{"compound": "ordered GeSe0.75S0.25", "space_group": "P-1", "system": "Ar at an interstitial site, ordered phase of the alloy", "method": "hybrid DFT (HSE06)", "remark": "this charge state isn't settled", "shortest Ar–Ge separation, defect charge -2 [Å]": 2.88}